Simulation summary

compound	system	method	remark	result
wurtzite GaN doped with 16.7% Sb on the cation sites	zero stress, one Ga40Sb8N48 special quasirandom structure (SQS)	r2SCAN+rVV10	not checked against measurements	lattice constant a 3.257 Å; lattice constant c 5.258 Å
a-SiO2 at a surface coverage of 4.1 OH/nm²	reaction O-H* + SiH2I2 → O-SiHI2* + H2 (first ligand exchange), calculated in a cell of 1.45 square nanometers	transition-state theory on rev-vdW-DF2//r2SCAN+rVV10	r2SCAN+rVV10 missed its lab check on barriers; a lower path may exist; one patch of a glass that a learned potential made	log10 of the rate constant of crossing the barrier in s⁻¹ (from the adsorbed state, 300 °C) 0.9; log10 of the rate constant of crossing the barrier in s⁻¹ (from the adsorbed state, 400 °C) 2.5
reaction Ir(EtCp)(cod)* → Ir(EtCp)* + cod* on Si-terminated IrSi(011) (axes b < a < c)	cod: 1,5-cyclooctadiene	harmonic transition-state theory on optB88-vdW//rev-vdW-DF2	the same calculation in rev-vdW-DF2 missed its lab check on barriers; the path may rise further; the barrier may be far too high, as the path may not begin at the reactant's lowest pose; only an estimate, as no saddle converged	log10 of the forward rate constant in s⁻¹ (200 °C) 4.0; log10 of the forward rate constant in s⁻¹ (300 °C) 5.4; log10 of the forward rate constant in s⁻¹ (400 °C) 6.4; log10 of the backward rate constant in s⁻¹ (300 °C, per site at unit coverages) -9.1; log10 of the reaction probability per collision from the gas (300 °C) -0.7
borophosphosilicate glass (BPSG) with 3 B and 2 P atoms per 14 Si atoms (Si28B6P4O75 cell)	reaction B-O + HCl → B-Cl + H-O of one molecule with one B-O bond, local geometry of one site picked for a low-energy final state: 1.35 Å bond from the attacked B (3 O ligands) to the leaving O (bound to 1 B and 1 Si, 134° apart)	r2SCAN+rVV10	the glass is a bond-switching model; the attacked bond doesn't fully break	calculated gap of the cell at Γ (at the transition state) 5.21 eV; calculated gap of the cell at Γ (in the product) 5.71 eV